First-principles data

We ran GGA-PBEsol on trigonal ordered W0.5Mo0.5N (P-3m1) (+2% biaxial strain parallel to (0001), zero out-of-plane strain) and found that its N(E) within ~0.2 eV of E_F is 0.473 states/eV per atom and its average Fermi velocity is 6.869 10⁵ m/s.

We ran r²SCAN on PtIrSi2 (Pmn21) (-1% biaxial strain in the (001) plane) and found that its N(E) within ~0.2 eV of E_F is 0.120 states/eV per atom.

We ran GGA-PBEsol on orthorhombic NiCuZn2 (Pmmm) (+2.4% biaxial strain parallel to (010), zero out-of-plane strain) and found that its N(E) within ~0.2 eV of E_F is 0.428 states/eV per atom and its average Fermi velocity is 6.493 10⁵ m/s.

We ran GGA-PBEsol on trigonal GeSi3C3Sn (P3m1) (+0.5% uniaxial deformation along [1-100]) and found that its N(E) within ~0.2 eV of E_F is 0.167 states/eV per atom.